DFT results

According to HSE, H at an interstitial site (H_i) in Ba3SnP3 (space group No. 14) has an ε(-/+) − Ev of 0.66 eV and an Ec − ε(-/+) of 0.72 eV.

According to HSE, the C–H complex (C_O–H_i) in monoclinic gallia has an ε(+/3+) − Ev of 2.32 eV, an Ec − ε(+/3+) of 1.86 eV, an ε(-/+) − Ev of 2.62 eV and an Ec − ε(-/+) of 1.56 eV.